- B in place of one Si atom 4.5 Å below the Mo/Si-terminated tetragonal MoSi2(110) surface: rev-vdW-DF2 (remark: this method missed its lab check on pure metals) substitution energy (B taken from gaseous BH3 minus 3/2 H2, Si returned to solid Si) 0.59 eV